DFT results

## the reactant complex of the gas-phase protolysis RuOF4 + CH3CH(CH3)OH → RuO(CH3CH(CH3)O)F3 + HF, singlet
ωB97X-D3(BJ) results
scissile Ru–F bond distance: 1.86 angstrom
Mayer bond order for the ruthenium–fluorine bond that undergoes cleavage in the reaction: 0.79
scissile H–O bond distance: 0.97 angstrom
Mayer bond order for the hydrogen–oxygen bond that undergoes cleavage in the reaction: 0.94
distance between the Ru and O atoms that become bonded in the reaction: 2.29 angstrom
Mayer bond order of the new Ru–O bond made by the reaction: 0.38

## RuF5 + HCOOH → Ru(HCOO)F4 + HF TS (protolysis, gas phase), quartet path
ωB97X-D3(BJ) results
distance between the Ru and F atoms of the bond being broken: 2.49 angstrom
Mayer bond order for the Ru-F bond being cleaved: 0.22
distance between the H and O atoms of the bond being broken: 1.80 angstrom
Mayer bond order for the H-O bond being cleaved: 0.02
length of the developing ruthenium–oxygen bond: 2.02 angstrom
Mayer bond order of the incipient Ru···O bond: 0.99

## the transition state of the gas-phase protolysis RuO(NH2)F3 + NH3 → RuO(NH2)2F2 + HF, singlet path
ωB97X-D3(BJ) results
distance between the Ru and F atoms of the bond being broken: 2.32 angstrom
Mayer bond order for the Ru-F bond being cleaved: 0.36
distance between the H and N atoms of the bond being broken: 1.27 angstrom
Mayer bond order for the H-N bond being cleaved: 0.47
length of the developing ruthenium–nitrogen bond: 2.01 angstrom
Mayer bond order of the incipient Ru···N bond: 0.78

## bimolecular gas-phase exchange RuOF4 + Al(CH3)2Cl → RuOClF3 + Al(CH3)2F
ωB97X-D3(BJ) results
length of the reacting Ru–F bond in the first reactant: 1.83 angstrom
Ru–F Mayer bond order in the first reactant (reacting bond): 0.83
Ru Hirshfeld charge (first reactant): 1.00 e
R_Al–Cl (reacting bond in reactant 2): 2.11 angstrom
Mayer bond order of the reacting Al-Cl bond in the second reactant: 1.14
Hirshfeld partial charge on the Al atom of the second reactant: 0.58 e